DFT results

formula  space group  case  method  result
Zn2ZrTiO6  R3, rhombohedral  -  HSE06 hybrid DFT  calculated band-gap energy 4.92 eV
AgCuAl2Te4  I-4, tetragonal  ε_biax = +1% in the (100) plane  CAM-B3LYP  calculated band-gap energy 4.50 eV
In3GaAsPSb2  Cm, monoclinic  ε_biax = -1.5% in the (001) plane  r2SCAN meta-GGA  volume per atom 28.9 Å³/atom
Mn2AlSi  I4mm  -  HSE06 hybrid DFT  K0 190 GPa